First-principles data

At the RPBE at r²SCAN's lattice level, hydrogen in an interstitial position (H$_{i}$) in baddeleyite (O$_2$Zr) (q = +1, point group C1) shows a bond length r(H–O) in the defect centre of 0.983 Å and a d(H···O) from the defect H to the closest acceptor it faces of 1.964 Å.

According to r2SCAN, the fluorine-hydrogen pair (F$_{i}$–H$_{i}$) in baddeleyite-type HfO$_2$ (q = +1, point group C1) has a bond length r(H–O) in the defect centre of 0.973 Å, a d(H···O) from the defect H to the closest acceptor it faces of 1.85 Å, a shortest F–O bond length at the defect of 2.143 Å and a total spin magnetic moment of 1 Bohr magnetons.

According to r2SCAN, the gallium-hydrogen pair (Ga$_{Ge}$–H$_{i}$) in argutite (GeO$_2$) (q = 0, point group C1) has a bond length r(H–O) in the defect centre of 0.984 Å, a d(H···O) from the defect H to the closest acceptor it faces of 1.952 Å and a total spin magnetic moment of 0 Bohr magnetons.

According to PBEsol at r²SCAN's lattice, the vacancy-hydrogen pair (V$_{Si}$–H$_{i}$) in quartz (O$_2$Si) (P3$_2$21) (q = +1, point group C1) (remark: further local modes may be missing; may depend on the cell's size and k-points) has a bond length r(H–O) in the defect centre of 0.976 Å, a d(H···O) from the defect H to the closest acceptor it faces of 1.968 Å and an O-O bond distance at the defect site of 1.213 Å.

According to HSE06 at r²SCAN's lattice, the hydrogen-hydrogen pair (H$_{i}$–H$_{i}$) in corundum (Al$_2$O$_3$) (q = +2, point group C1) has a shortest H–O bond length at the defect of 0.984 Å, a H···O separation between the other hydrogen of the defect's pair and the closest acceptor it faces of 1.696 Å, a 2nd smallest bond length r(H–O) at the defect centre of 0.987 Å and a H···O distance from one of the defect's two H atoms to the nearest acceptor it faces of 1.699 Å.

According to PBEsol at r²SCAN's lattice, the lithium-hydrogen pair (Li$_{Ga}$–H$_{i}$) in monoclinic Ga$_2$O$_3$ (+1 charge state, 4-fold coordinated Ga site, Cs symmetry) (remark: further local modes may be missing) has a bond length r(H–O) in the defect centre of 0.985 Å and a d(H···O) from the defect H to the closest acceptor it faces of 2.221 Å.

At the RPBE at r²SCAN's lattice level, the aluminum-hydrogen pair (Al$_{Zr}$–H$_{i}$) in HfO$_4$Zr (Pc) (C1-symmetric defect in the 0 charge state, polar orthorhombic host with alternating hafnium and zirconium (001) planes) (remark: further local modes may be missing) shows a bond length r(H–O) in the defect centre of 0.987 Å and a d(H···O) from the defect H to the closest acceptor it faces of 1.804 Å.

At the r2SCAN level, hydrogen in an interstitial position (H$_{i}$) in anatase O$_2$Ti (charge state +1, Cs symmetry) shows a bond length r(H–O) in the defect centre of 0.976 Å, a d(H···O) from the defect H to the closest acceptor it faces of 2.106 Å and a total spin magnetic moment of 0 Bohr magnetons.

At the HSE06 at r²SCAN's lattice level, interstitial H in bixbyite In2O3 (Ia-3) (charge +1, C1 symmetry) shows a bond length r(H–O) in the defect centre of 0.983 Å and a d(H···O) from the defect H to the closest acceptor it faces of 1.772 Å.

According to HSE06 at r²SCAN's lattice, the hydrogen-hydrogen pair (H$_{i}$–H$_{i}$) in A-La$_2$O$_3$ (charge +2, at a 4-fold site of O, C1 but nearly Cs symmetry) has a 2nd smallest bond length r(H–O) at the defect centre of 0.984 Å, a H···O distance from one of the defect's two H atoms to the nearest acceptor it faces of 1.685 Å, a shortest H–O bond length at the defect of 0.983 Å and a H···O separation between the other hydrogen of the defect's pair and the closest acceptor it faces of 1.699 Å.